Computed values

| Formula | Space group | Case | Functional | Remark | Result |
|---|---|---|---|---|---|
| monoclinic hafnia | P2₁/c, monoclinic | N–S defect pair (Nᵢ–S_O) | PBE0 | S_O–N_i(-3) may not be converged; S_O–N_i can rearrange into a lower defect; a level of S_O–N_i may be missing | metastable triple acceptor level (−2/−3) above Ev 3.97 eV |
| monoclinic zirconium dioxide | P2₁/c, monoclinic | C–C defect pair (C_O–C_O) | r²SCAN | C_O–C_O(+6) may not be converged; a level of C_O–C_O may be missing | metastable transition level (+7/+6) above Ev -0.28 eV; metastable transition level (+6/+5) above Ev 1.41 eV |